Computed values

Formula & Symmetry & Case & Theory & Result \\
\hline
Li2Si2O5 & Ccc2 & temperature: 300, carriers: electrons, doping: 19 & r2SCAN & μ$_{e}$ (AMSET, 300 K, second-best axis) 94 cm2/V·s; POP share of the total electron scattering rate at 300 K (pure crystal) 74 %; polar optical phonon scattering rate of electrons in the pure crystal at 300 K 24.6 per ps; μ$_{n}$ from AMSET at 300 K and 10¹⁹ electrons/cm³ 43 cm2/V·s; σ (AMSET, n$_{e}$ = 10¹⁹ cm⁻³, T = 300 K) 68 S/cm; AMSET power factor at 300 K and optimal electron doping along the most favourable axis 3.3 μW/(cm K²) \\
AlCu$_{2}$ (11$\bar{2}$0) surface & P6$_{3}$/mmc & - & r2SCAN & workfunction 4.82 eV \\
GaSc$_{4}$S$_{2}$ & Cmcm & - & r2SCAN & rigidity modulus 49 GPa; modulus of elasticity in tension 125 GPa \\
AuSb & P6$_{3}$/mmc & spin-orbit: if heavy & derived from Eliashberg theory (on r2SCAN's linear response, with PBEsol's spin-orbit correction) & thermodynamic critical magnetic field at 0 K 27 mT \\
V$_{2}$B$_{3}$ & Cmcm & - & r2SCAN & ρ(300 K) for 8 nm × 8 nm wire (r2SCAN, SOC-corrected where applicable) 20.4 uOhm cm; electron mean free time in the Drude model at 300 K 17.8 fs; r2SCAN Ziman electron-phonon resistivity at 77 K, SOC-corrected where applicable 0.48 uOhm cm; plasma energy ħω_p (r2SCAN) 4.60 eV; temperature coefficient of the phonon-limited resistivity at 300 K (r2SCAN, with any spin-orbit correction) 0.489 % per K; resistivity anisotropy ρ$_{max}$/ρ$_{min}$ (r2SCAN, with any spin-orbit correction) 1.57 \\
ThNCl (001) surface & P4/nmm & - & r2SCAN & ionization energy 6.06 eV \\
Ta6O & C2/m & (11-2) surface & r2SCAN & workfunction 3.62 eV \\
Sr3Zn3Al & Cmcm & - & r2SCAN & magnetic moment per atom 0.00 μB per atom \\